Computed values

According to DFT-r2SCAN, BaLiP in P-6m2, hexagonal has an energy of formation of -1.07 eV/atom.
According to DFT-r2SCAN, Ga3NiSc in Pm-3m, cubic has a density of 5.89 g/cm³, a cohesive energy of 3.63 eV/atom and a states at Fermi level of 0.506 per eV per atom.
At the r²SCAN+rVV10 level, Na2LiAgTe2 in Ibam shows a net moment of 0.00 μB/atom.
At the DFT-r2SCAN level, La2O9Ti3 in P-3c1, trigonal shows an energy of formation of -3.53 eV/atom.
According to DFT-r2SCAN, Ca2Pd3 in Immm, orthorhombic has a phonon-limited resistivity at 300 K of 11.2 μΩ cm.
At the Boltzmann equation in r²SCAN level, Sr2InTaO6 in P21/c shows a mean lattice thermal conductivity at 300 K by the Boltzmann equation in r2SCAN of 4.05 W/(m K), a ratio of the best direction's lattice thermal conductivity to the worst's at 300 K by the Boltzmann equation in r2SCAN of 1.07 and a lattice thermal conductivity in its worst direction at 300 K by the Boltzmann equation in r2SCAN of 3.94 W/(m K).
At the r²SCAN, for the best-conducting or the mean polarisation level, CaLu2Pd3 in P4/mmm, tetragonal shows an energy of the lowest plasmon for the best-conducting or the mean polarisation of 11.03 eV.
According to DFT-r2SCAN, Be2Na2O3 in C2/m, monoclinic has an energy of formation of -2.32 eV/atom.
At the r²SCAN+rVV10 level, CaLiN2Y in P3m1, trigonal shows a largest coupling of a longitudinal thickness vibration of 4.1 %, a largest longitudinal piezoelectric strain coefficient of 13.8 pC/N, a largest longitudinal piezoelectric stress coefficient of 1.23 C/m², a largest transverse coefficient e31,f of a clamped film of 1.39 C/m², a largest longitudinal piezoelectric voltage coefficient of 61.0 mV m/N and a largest harvesting figure e31,f²/ε of 8.4 GPa.
At the HSE06+D3 level, Br2Cd2Se in I-4m2, tetragonal shows a net moment of 0.00 μB/atom.
According to r²SCAN+rVV10, F6HgIn2Nb in R-3, rhombohedral has an energy of formation of -2.37 eV/atom.
At the DFT-r2SCAN level, NaAsF6 in P1 shows a calculated least direct gap of 6.45 eV.
According to DFT-r2SCAN, In8Pb2Pt in P4/mmm, tetragonal has a volume of 26.6 Å³/atom.
At the r²SCAN, from the Fermi surface level, Hg24Pb17Se11 in Amm2 shows a mean plasma frequency of 3.89 eV.
According to DFT-r2SCAN, Ca5Sn3 in I4/mcm, tetragonal has an energy of formation of -0.76 eV/atom.
At the AMSET without the carriers' screening of phonons (r²SCAN's bands fitted to HSE06's, with spin-orbit coupling) level, Sr2CdN2 in I4/mmm (temperature: 300, bands: hse06, carriers: holes, doping: 19) shows a share of polar phonons in the pure crystal's scattering of holes at 300 K of 94 %, a rate at which polar phonons scatter holes in the pure crystal at 300 K of 89.3 per ps, a conductivity with 10¹⁹ holes per cm³ at 300 K by AMSET of 19 S/cm and a Seebeck coefficient with 10¹⁹ holes per cm³ at 300 K by AMSET of 353 μV/K.